We ran HSE06 (partly with r²SCAN force constants) + T-matrix and Boltzmann transport on substitutional Al (Al_Ge) in germanium (Ge) (1×10²⁰ cm⁻³ of defects in the -1 charge state, neglecting phonon-carrier scattering) (remark: the same calculation in r2SCAN missed its lab check on dopants that give free carriers) and found that its average defect scattering rate of 0.5 THz phonons from mass contrast alone is 0.0040 ns⁻¹, its average defect scattering rate of 1 THz phonons from mass contrast alone is 0.067 ns⁻¹, its average defect scattering rate of 1.5 THz phonons from mass contrast alone is 0.40 ns⁻¹, its average defect scattering rate of 2 THz phonons from mass contrast alone is 2.5 ns⁻¹, its average defect scattering rate of 3 THz phonons from mass contrast alone is 16 ns⁻¹ and its average defect scattering rate of 4 THz phonons from mass contrast alone is 23 ns⁻¹.
We ran r²SCAN + T-matrix and Boltzmann transport on O-site Se (Se_O) in magnesium oxide (MgO) (uncharged defects, concentration 1×10^20 cm^-3) (remark: this method missed its lab check) and found that its average defect scattering rate of 2 THz phonons from mass contrast alone is 0.72 ns⁻¹, its average defect scattering rate of 3 THz phonons from mass contrast alone is 5.2 ns⁻¹, its average defect scattering rate of 4 THz phonons from mass contrast alone is 31 ns⁻¹, its average defect scattering rate of 6 THz phonons from mass contrast alone is 180 ns⁻¹, its average defect scattering rate of 8 THz phonons from mass contrast alone is 31 ns⁻¹ and its average defect scattering rate of 12 THz phonons from mass contrast alone is 18 ns⁻¹.
When S on O's site in bixbyite In2O3 in Ia-3 (neutral, 1e20 defects/cm³) is calculated with r²SCAN + T-matrix and Boltzmann transport (remark: this method missed its lab check), the average defect scattering rate of 0.5 THz phonons from mass contrast alone is 0.00030 ns⁻¹, the average defect scattering rate of 1 THz phonons from mass contrast alone is 0.0047 ns⁻¹, the average defect scattering rate of 1.5 THz phonons from mass contrast alone is 0.024 ns⁻¹, the average defect scattering rate of 2 THz phonons from mass contrast alone is 0.076 ns⁻¹, the average defect scattering rate of 3 THz phonons from mass contrast alone is 0.28 ns⁻¹ and the average defect scattering rate of 4 THz phonons from mass contrast alone is 0.37 ns⁻¹.
We ran PBEsol (partly with r²SCAN force constants) + T-matrix and Boltzmann transport on B-site Sb (Sb_B) in cubic boron arsenide in F-43m (1×10²⁰ cm⁻³ of defects in the +2 charge state, neglecting phonon-carrier scattering) (remark: the same calculation in r2SCAN missed its lab check on dopants that give free carriers; from a small supercell, whose images affect the defect strongly) and found that its average defect scattering rate of 1.5 THz phonons from mass contrast alone is 0.72 ns⁻¹, its average defect scattering rate of 2 THz phonons from mass contrast alone is 3.1 ns⁻¹, its average defect scattering rate of 3 THz phonons from mass contrast alone is 53 ns⁻¹, its average defect scattering rate of 4 THz phonons from mass contrast alone is 95 ns⁻¹, its average defect scattering rate of 6 THz phonons from mass contrast alone is 32 ns⁻¹ and its average defect scattering rate of 8 THz phonons from mass contrast alone is 43 ns⁻¹.
When Al-site As (As_Al) in aluminum nitride (AlN) (defect charge -2, As in a relaxed off-site position, scattering by free carriers excluded, 1e20 defects per cm³) is calculated with r²SCAN + T-matrix and Boltzmann transport (remark: this method missed its lab check on dopants that give free carriers), the average defect scattering rate of 2 THz phonons from mass contrast alone is 0.43 ns⁻¹, the average defect scattering rate of 3 THz phonons from mass contrast alone is 2.9 ns⁻¹, the average defect scattering rate of 4 THz phonons from mass contrast alone is 15 ns⁻¹, the average defect scattering rate of 6 THz phonons from mass contrast alone is 180 ns⁻¹, the average defect scattering rate of 8 THz phonons from mass contrast alone is 60 ns⁻¹ and the average defect scattering rate of 12 THz phonons from mass contrast alone is 56 ns⁻¹.
When substitutional F (F_C) in diamond (carbon) (charge state -1, 2 unpaired electrons, free-carrier scattering neglected, defect concentration 1 × 10²⁰ cm⁻³) is calculated with r²SCAN + T-matrix and Boltzmann transport (remark: this method missed its lab check on dopants that give free carriers; leaves out scattering by the defect's spin or reorientation), the average defect scattering rate of 4 THz phonons from mass contrast alone is 0.015 ns⁻¹, the average defect scattering rate of 6 THz phonons from mass contrast alone is 0.082 ns⁻¹, the average defect scattering rate of 8 THz phonons from mass contrast alone is 0.30 ns⁻¹, the average defect scattering rate of 12 THz phonons from mass contrast alone is 2.3 ns⁻¹, the average defect scattering rate of 16 THz phonons from mass contrast alone is 16 ns⁻¹ and the average defect scattering rate of 24 THz phonons from mass contrast alone is 26 ns⁻¹.
When Si-site Ti (Ti_Si) in 4H-silicon carbide (4H, Si(k) site, neutral charge state, defect concentration 1×10²⁰ cm⁻³) is calculated with HSE06 (partly with r²SCAN force constants) + T-matrix and Boltzmann transport (remark: the same calculation in r2SCAN missed its lab check; from a small supercell, whose images affect the defect strongly), the average defect scattering rate of 2 THz phonons from mass contrast alone is 0.037 ns⁻¹, the average defect scattering rate of 3 THz phonons from mass contrast alone is 0.21 ns⁻¹, the average defect scattering rate of 4 THz phonons from mass contrast alone is 0.80 ns⁻¹, the average defect scattering rate of 6 THz phonons from mass contrast alone is 7.5 ns⁻¹, the average defect scattering rate of 8 THz phonons from mass contrast alone is 57 ns⁻¹ and the average defect scattering rate of 12 THz phonons from mass contrast alone is 33 ns⁻¹.
We ran PBEsol (partly with r²SCAN force constants) + T-matrix and Boltzmann transport on Se on O's site in beta-Ga2O3 in C2/m (threefold (two octahedral Ga neighbors) O site, neutral, 1e20 defects/cm³) (remark: the same calculation in r2SCAN missed its lab check) and found that its average defect scattering rate of 1.5 THz phonons from mass contrast alone is 0.45 ns⁻¹, its average defect scattering rate of 2 THz phonons from mass contrast alone is 2.1 ns⁻¹, its average defect scattering rate of 3 THz phonons from mass contrast alone is 31 ns⁻¹, its average defect scattering rate of 4 THz phonons from mass contrast alone is 26 ns⁻¹ and its average defect scattering rate of 6 THz phonons from mass contrast alone is 26 ns⁻¹.
We ran HSE06 (partly with r²SCAN force constants) + T-matrix and Boltzmann transport on Sb on Al's site in α-Al2O3 in R-3c (charge +2, no free-carrier scattering, 1e20 defects/cm³) (remark: the same calculation in r2SCAN missed its lab check on dopants that give free carriers) and found that its average defect scattering rate of 2 THz phonons from mass contrast alone is 1.3 ns⁻¹, its average defect scattering rate of 3 THz phonons from mass contrast alone is 12 ns⁻¹, its average defect scattering rate of 4 THz phonons from mass contrast alone is 110 ns⁻¹, its average defect scattering rate of 6 THz phonons from mass contrast alone is 140 ns⁻¹, its average defect scattering rate of 8 THz phonons from mass contrast alone is 75 ns⁻¹ and its average defect scattering rate of 12 THz phonons from mass contrast alone is 41 ns⁻¹.
When In-site Nb (Nb_In) in indium phosphide (InP) (neutral charge state, spin moment 2 μB, defect density 1×10²⁰ cm⁻³) is calculated with r²SCAN + T-matrix and Boltzmann transport (remark: this method missed its lab check; leaves out scattering by the defect's spin or reorientation), the average defect scattering rate of 0.5 THz phonons from mass contrast alone is 0.0019 ns⁻¹, the average defect scattering rate of 1 THz phonons from mass contrast alone is 0.041 ns⁻¹, the average defect scattering rate of 1.5 THz phonons from mass contrast alone is 0.42 ns⁻¹, the average defect scattering rate of 2 THz phonons from mass contrast alone is 3.4 ns⁻¹ and the average defect scattering rate of 3 THz phonons from mass contrast alone is 8.5 ns⁻¹.
We ran HSE06 (partly with r²SCAN force constants) + T-matrix and Boltzmann transport on Ga-site Bi (Bi_Ga) in gallium arsenide (GaAs) (uncharged defects, concentration 1×10^20 cm^-3) (remark: the same calculation in r2SCAN missed its lab check; from a small supercell, whose images affect the defect strongly) and found that its average defect scattering rate of 0.5 THz phonons from mass contrast alone is 0.046 ns⁻¹, its average defect scattering rate of 1 THz phonons from mass contrast alone is 1.3 ns⁻¹, its average defect scattering rate of 1.5 THz phonons from mass contrast alone is 28 ns⁻¹, its average defect scattering rate of 2 THz phonons from mass contrast alone is 69 ns⁻¹, its average defect scattering rate of 3 THz phonons from mass contrast alone is 26 ns⁻¹ and its average defect scattering rate of 4 THz phonons from mass contrast alone is 8.8 ns⁻¹.
We ran r²SCAN + T-matrix and Boltzmann transport on Zn-site As (As_Zn) in indium gallium zinc oxide (ZnInGaO4) in R3m (modeled as ordered, q = +1 defects at 1E20/cm³, no phonon scattering by electrons or holes) (remark: this method missed its lab check on dopants that give free carriers; the real, disordered material conducts heat much less well) and found that its average defect scattering rate of 0.5 THz phonons from mass contrast alone is 0.00011 ns⁻¹, its average defect scattering rate of 1 THz phonons from mass contrast alone is 0.0019 ns⁻¹, its average defect scattering rate of 1.5 THz phonons from mass contrast alone is 0.012 ns⁻¹, its average defect scattering rate of 2 THz phonons from mass contrast alone is 0.053 ns⁻¹, its average defect scattering rate of 3 THz phonons from mass contrast alone is 0.85 ns⁻¹ and its average defect scattering rate of 4 THz phonons from mass contrast alone is 3.0 ns⁻¹.